{"compound": "InGa2AlO6", "space_group": "R3", "system": "Si substituting for Ga (site 2 of 2), 1 in 8", "method": "r2SCAN", "remark": "doubtful: it includes the strain energy of another functional's geometry", "energy of substitution [eV]": -0.07}
{"compound": "TiSnS2Se2", "space_group": "P3m1", "system": "point defect Ta(Ti), 1 in 4", "method": "r²SCAN+D3(BJ)", "energy of substitution [eV]": 1.03}
{"compound": "NbMoSe3Te", "space_group": "P3m1", "system": "point defect S(Se) (site 1 of 3), 1 in 12", "method": "MACE-MPA-0 (machine-learned potential)", "remark": "doubtful: it includes the strain energy of another functional's geometry", "energy of substitution [eV]": 0.00}
{"compound": "AgCuIn2Te4", "space_group": "I-4", "system": "point defect Pb(In) (site 1 of 2), 1 in 8", "method": "MACE-MPA-0 (machine-learned potential)", "energy of substitution [eV]": 0.68}
{"compound": "In2AlP2Sb", "space_group": "I-4m2", "system": "point defect Pb(In), 1 in 10", "method": "r2SCAN", "remark": "doubtful", "energy of substitution [eV]": 1.38}
{"compound": "TaCo2", "space_group": "Fd-3m", "system": "point defect Fe(Co), 1 in 16", "method": "SevenNet-l3i5 (machine-learned potential)", "energy of substitution [eV]": 0.02}
{"compound": "MgZnO2", "space_group": "P3m1", "system": "In substituting for Mg (site 1 of 2), 1 in 8", "method": "PBE", "energy of substitution [eV]": 3.48}
{"compound": "ordered Ge1.5Si1.5C", "space_group": "P3m1", "system": "point defect Ga(Si) (site 2 of 3), 1 in 12", "method": "PET-OMAD-S (machine-learned potential)", "energy of substitution [eV]": -0.52}
{"compound": "SrCu2Sb2", "space_group": "Cmme", "system": "point defect Ag(Cu) (5-fold site), 1 in 12", "method": "PET-OMat-S (machine-learned potential)", "energy of substitution [eV]": 0.14}
{"compound": "HfSi4C5", "space_group": "I-4", "system": "point defect B(C) (next to 4 Si), 1 in 20", "method": "r²SCAN+rVV10", "remark": "doubtful: it includes the strain energy of another functional's geometry", "energy of substitution [eV]": 2.05}
{"compound": "Cd3Hg3Se2Te4", "space_group": "P1", "system": "Ag substituting for Hg (site 1 of 3), 1 in 6", "method": "WC", "remark": "doubtful: it includes the strain energy of another functional's geometry", "energy of substitution [eV]": 0.80}
{"compound": "HfTi2N3", "space_group": "P-3m1", "system": "point defect Zr(Hf), 1 in 4", "method": "PET-MAD-S 1.6 (machine-learned potential)", "energy of substitution [eV]": 0.08}
{"compound": "ordered In0.5Sc0.5N", "space_group": "P4/mmm", "system": "point defect Ti(Sc), 1 in 8", "method": "PET-OMAD-S (machine-learned potential)", "energy of substitution [eV]": 0.84}
{"compound": "ZrTi2N3", "space_group": "C2/m", "system": "point defect Bi(Ti), 1 in 10", "method": "PBE", "energy of substitution [eV]": 7.68}
{"compound": "NiCuAl", "space_group": "P3m1", "system": "point defect Pt(Ni), 1 in 9", "method": "PBEsol", "remark": "doubtful: it includes the strain energy of another functional's geometry", "energy of substitution [eV]": -0.77}
{"compound": "GaAl2PAs2", "space_group": "P3m1", "system": "point defect Si(As) (next to 4 Al), 1 in 8", "method": "MS2", "remark": "doubtful: it includes the strain energy of another functional's geometry", "energy of substitution [eV]": 2.29}
{"compound": "ordered MoS0.25Se1.75", "space_group": "Pm", "system": "point defect Sb(Se) (site 5 of 7), 1 in 14", "method": "r²SCAN+rVV10", "remark": "doubtful: it includes the strain energy of another functional's geometry", "energy of substitution [eV]": 2.09}
{"compound": "4H-silicon carbide", "system": "point defect Al(Si) (site 1 of 2), 1 in 16", "method": "PBE", "remark": "doubtful: it includes the strain energy of another functional's geometry", "energy of substitution [eV]": 1.64}
{"compound": "TaMoSe4", "space_group": "P-6m2", "system": "point defect Bi(Ta), 1 in 4", "method": "rev-vdW-DF2", "energy of substitution [eV]": 3.95}
{"compound": "ZnSnPAs", "space_group": "Pmm2", "system": "point defect Al(Zn), 1 in 8", "method": "PET-MAD-S 1.6 (machine-learned potential)", "energy of substitution [eV]": -0.34}
{"compound": "thallium chloride", "space_group": "Cmcm", "system": "point defect Se(Cl), 1 in 12", "method": "r2SCAN", "energy of substitution [eV]": 2.61}
{"compound": "CaNiH3", "space_group": "Pm-3m", "system": "point defect Mg(Ca), 1 in 8", "method": "PBEsol", "remark": "doubtful", "energy of substitution [eV]": 1.42}
{"compound": "Li2PdP2O7", "space_group": "Imma", "system": "N substituting for O (site 2 of 3), 1 in 14", "method": "PBE", "energy of substitution [eV]": 4.05}
{"compound": "ordered Ga0.25Al0.75As", "space_group": "P1", "system": "point defect Si(Ga), 1 in 4", "method": "PBEsol", "remark": "doubtful", "energy of substitution [eV]": 1.40}